Computed values

[r2SCAN] CaScS2 in R-3m, Mg_Ca center, 1 of 7 replaced: electronic DOS in a window of about ±0.4 eV centered on the Fermi energy = 0.420 states/eV per atom
[PBEsol] NiGaSn2O6 in R3: electronic DOS in a window of about ±0.4 eV centered on the Fermi energy = 0.250 states/eV per atom, spin polarisation in the vicinity of the Fermi level = -76.08 %, largest local magnetic moment (spin contribution) = 1.317 Bohr magnetons